Simulation summary

- amorphous InGaZnO4, O atom (neighbours Zn at 1.88 Å (which has 4 O), Zn at 1.89 Å (3 O), In at 2.18 Å (6 O); 2.64 Å from the defect) at interstitial H (charge -1; as H on metal; nearest metals Ga at 1.6 Å, Zn at 1.8 Å, Zn at 2.9 Å, Zn at 3.2 Å and Zn at 3.3 Å): r2SCAN (remark: not checked against measurements; a learned potential made the glass; the structure isn't a minimum in HSE06; usually not the lowest form at this charge; without the cell's charged background, about 0.2 eV higher per unit of positive charge; with the core hole its sign may differ) initial-state O 1s binding-energy shift (relative to its element's mean in the defect-free film) -0.66 eV, initial-state O 1s binding-energy shift (relative to the same atom without the defect) -1.03 eV
- reaction of adsorbed MoCl with adsorbed H to give adsorbed Mo and adsorbed HCl on the (111) surface of molybdenum: optB88-vdW//rev-vdW-DF2 (remark: the same calculation in rev-vdW-DF2 missed its lab check; freeing the products takes more than this barrier; the saddle is mainly another motion than the bond's breaking; a reactant or product has no intact minimum) activation barrier from the separately adsorbed reactants 2.56 eV